Task: estimate the HSE06+D3(BJ)-ATM result for the (11-20) surface of Zn2SSe in P3m1 (4.0 Å film).
Answer: calculated direct band gap 3.796 eV

Task: estimate the PBEsol result for a MgCd$_2$O$_3$(11-20) slab in P3m1 (t$_{film}$ = 3.4 Å).
Answer: calculated band gap E$_g$ 1.8 eV

Task: estimate the PBE result for a Ni$_2$GeSi(010) slab in Pmc2$_1$ (t$_{film}$ = 5.6 Å).
Answer: density of states N(E) averaged over approximately E$_F$ ± 0.2 eV 0.626 states/eV per atom

Q: What does PBEsol give for Si substituting for Ga in InGa2As2Sb in Cm (under -1% of biaxial strain in the (001) plane (on the ordered crystal's own axes), 1 in 10) (remark: doubtful)?
A: The substitutional energy is 0.9 eV.

Q: What does TPSS give for Sc2AlInO6 in Cm (remark: doubtful: it includes the strain energy of another functional's geometry)?
A: The ScAlO$_3$–ScInO$_3$ mixing energy (C2/m endmembers as reference) is 52.05 meV per atom.

Task: estimate the SevenNet-0 (machine-learned potential) result for AlIn$_3$ in Pm-3m.
Answer: volume per atom 25 Å3/atom

Q: What does GFN1-xTB (tight binding) give for aluminum at the silicon position in SiGe in R-3m (-1% biaxial strain in the (0001) plane (cubic {111}), 12.5% Al substitution)?
A: The calculated HOMO-LUMO energy gap ΔE$_{HL}$ is 0.000 eV.

Task: estimate the PBE result for an isolated sheet of Pt$_2$PBr in R3m (3 ML) (remark: doubtful: the gap is so narrow that the bands may be crossed or inverted).
Answer: calculated direct band gap 0.680 eV

Task: estimate the PBE result for the (100) surface of BaSeO4 in Pnma (9.2 Å film).
Answer: electron affinity 2.2 eV

Task: estimate the PBE result for TiFeB$_2$ in Pmn2$_1$ (remark: not the ground state).
Answer: volume per atom 9 Å3/atom

Q: What does PET-MAD-S 1.6 (machine-learned potential) give for a Zn$_5$S$_4$Se(100) slab in Imm2 (t$_{film}$ = 3.8 Å)?
A: The surface energy per unit area is 0.4 J/m2.

Q: What does PBE give for a HfZrO$_4$(100) slab in Cmmm (t$_{film}$ = 6.9 Å)?
A: The nearest-neighbor distance averaged over all atoms is 2.004 Å, the film thickness measured between the outermost atomic centers is 6.366 Å and the shortest interatomic distance d$_{min}$ is 1.933 Å.

Task: estimate the LDA result for In$_4$AsP$_2$Sb in P-42m.
Answer: In$_4$P$_3$Sb–In$_4$As$_3$Sb mixing energy (P-43m endmembers as reference) 1.954 meV per atom, shear modulus (VRH average) 27.53 GPa, Young's modulus E in the Hill approximation 71.64 GPa, max. Γ phonon freq. (computed cell) 301.8 1/cm, Poisson's ratio (Hill) 0.301 and empirically estimated Vickers hardness 4.156 GPa

Q: What does PBE+D3(BJ) give for TaNbW$_2$Se$_8$ in P-6m2?
A: The density of states N(E) averaged over approximately E$_F$ ± 0.4 eV is 0.378 states/eV per atom.

Q: What does PBE give for nitrogen at the oxygen position (next to 6 Zn) in MgZn$_3$O$_4$ in R-3m (substitution level 1/16)?
A: The substitutional energy is 4.4 eV.

Q: What does PET-OMAD-S (machine-learned potential) give for the neutral sulfur vacancy (next to 3 Mo) in TiMoS$_4$ in P-6m2 (24-atom supercell, referenced to the pure elements) (remark: doubtful: it includes the strain energy of another functional's geometry)?
A: The E$_f$ is 3.3 eV.

Q: What does PBE give for an isolated sheet of CaH$_4$CdO$_4$?
A: The electron affinity is 1.7 eV.

Q: What does revPBE give for a ZnSiO$_3$(100) slab in C2/m (t$_{film}$ = 14.9 Å)?
A: The VBM depth below vacuum is 6.1 eV.

Q: What does PBEsol give for the (100) surface of Si3C2Ge in Imm2 (9.6 Å film)?
A: The VBM depth below vacuum is 5.3 eV.

Q: What does PBEsol give for Mg$_2$TeSe in P-4m2?
A: The max. Γ phonon freq. (computed cell) is 292.8 1/cm.

Q: What does PET-MAD-S 1.6 (machine-learned potential) give for a neutral N vacancy (next to 3 In and 3 Sc) in Sc2InN3 in P-3m1 (24-atom cell, from the pure elements)?
A: The E$_f$ is 2.6 eV.

Task: estimate the PBEsol result for a (001) thin film of Pt (ca. 10 Å thick).
Answer: density of states N(E) averaged over approximately E$_F$ ± 0.2 eV 1.877 states/eV per atom

Task: estimate the PBEsol result for neutral hydrogen at an interstitial site in NbO in Pm-3m (calculated in a cell of 24 atoms).
Answer: maximum host-atom displacement Δr$_{max}$ 0.005 Å

Task: estimate the r2SCAN result for neutral oxygen at an interstitial site in Sc$_3$AlN$_4$ in P4/mmm (calculated in a cell of 32 atoms).
Answer: calculated max. energy gap near E$_F$ 0.555 eV and calculated HOMO-LUMO energy gap ΔE$_{HL}$ 0.555 eV

Q: What does r2SCAN give for an isolated sheet of HfNI in R-3m (3 ML)?
A: The VBM depth below vacuum is 5.2 eV.

Task: estimate the PET-OMat-S (machine-learned potential) result for Pb$_5$S$_4$Te in C2/m.
Answer: volume per atom 29 Å3/atom

Q: What does r2SCAN give for a CsCl-type IrAl(110) slab (t$_{film}$ = 12.7 Å)?
A: The calculated band gap E$_g$ is 0.0 eV.

Task: estimate the PBEsol result for a B1 ZnO(001) slab (t$_{film}$ = 6.4 Å).
Answer: VBM depth below vacuum 5.1 eV
In the lab, ZnO (P63mc) shows an ionisation energy of 7.3 eV (n-type, photoelectric emission).

Q: What does r2SCAN+rVV10 give for a neutral Cd-on-Pb antisite in PbCdPF in P4/nmm (32-atom cell, from the pure elements)?
A: The E$_f$ is 0.7 eV.

Task: estimate the WC result for the neutral nitrogen vacancy in TaN in P-3m1 (N-rich limit, 36-atom supercell) (remark: doubtful: it includes the strain energy of another functional's geometry).
Answer: E$_f$ 4.6 eV

Q: What does LDA give for the (110) surface of WMoSi4 in Cmme (7.8 Å film) (remark: doubtful: it includes the strain energy of another functional's geometry)?
A: The surface energy per unit area is 2.9 J/m2.

Q: What does PBE+D3(BJ) give for an isolated sheet of TiSnS$_4$ in P2/m (2 ML) (remark: doubtful)?
A: The work function is 6.3 eV.